Computed values

At the HSE06+D3 level, a two-dimensional structure of β-CuI (space group No. 164) (3 layers) shows an average nearest-neighbor distance of 2.624 Å, a distance between the outermost atomic planes of 18.40 Å and an average layer spacing d_avg of 7.319 Å.
According to PET-OMat-S (machine-learned potential), Sc3Ru2IrAl3 (space group No. 189) (remark: without LO-TO splitting) has a highest optical phonon frequency at Γ of 364 cm-1.
According to DFT-PBEsol, BaRhZn2 (space group No. 160) has a density of states within about 0.4 eV of the Fermi energy of 0.514 states/eV per atom.
At the DFT-HSE06 level, a neutral aluminum-on-tungsten antisite defect (AlW) in Ti4WAl2C3 (space group No. 160) (40-atom cell) shows a density of states within about 0.4 eV of the Fermi energy of 0.263 states/eV per atom.
According to DFT-r2SCAN, a neutral vacant gallium site (VGa) (site 2 of 3) in Ga3Al3N5P (space group No. 6) (24-atom cell) has a net spin magnetization integrated over the cell of 1 μB and a max. atomic spin moment ms of 0.551 μB.
At the optB88-vdW level, a neutral vacant palladium site (VPd) (12-fold site) in Pd5HgP (space group No. 123) (28-atom cell) shows a density of states within about 0.4 eV of the Fermi energy of 0.414 states/eV per atom.
At the r2SCAN+SOC level, the VPd11 (010) surface (space group No. 65) (11.6 Å film) shows a density of states within about 0.2 eV of the Fermi energy of 1.214 states/eV per atom.
According to DD-RSH-CAM, a phosphorus-on-oxygen substitution (PO) (site 1 of 3) in theta-Al2O3 (1 in 36) (remark: doubtful) has a calculated largest eigenvalue gap in the neighborhood of the Fermi level of 3.328 eV. In experiments on undoped Al2O3 (θ, C2/m), the band gap is 7.4 eV.
At the PET-OMat-S (machine-learned potential) level, ordered Ti5Al0.5Ga0.5 (space group No. 12) shows a cell volume per atom of 16.9 A^3/atom.
According to HSEsol, a film, in (110) orientation, of Au2Al (about 8 Å thick, with In for the outermost Al) has a density of states within about 0.2 eV of the Fermi energy of 0.301 states/eV per atom.
According to WC, the Ca2CdSb2 (010) surface (space group No. 62) (9.2 Å film) has an E_vac − E_VBM of 3.85 eV.
At the DFT-PBEsol level, Hf2Zr2Ni3As8 (space group No. 115) shows a B0 of 140 GPa.
According to DFT-HSE06, a tin-on-magnesium substitution (SnMg) in Mg2LaPt2 (space group No. 10) (1 in 12) (remark: doubtful: it includes the strain energy of another functional's geometry) has a ΔE_sub of -0.07 eV.
At the r2SCAN+rVV10 level, a copper-on-silicon substitution (CuSi) in C-type Lu2Si2O7 (1 in 6) (remark: doubtful: it includes the strain energy of another functional's geometry) shows a ΔE_sub of 10.60 eV.
At the HISS level, a two-dimensional structure of Hf2TiSe4Te2 (space group No. 12) (2 layers) (remark: doubtful) shows a calculated lowest direct band-gap energy E_dir of 0.311 eV.
According to vdW-DF-cx, the Ti5VIr6 (001) surface (space group No. 71) (6.1 Å film) has a density of states within about 0.2 eV of the Fermi energy of 1.053 states/eV per atom.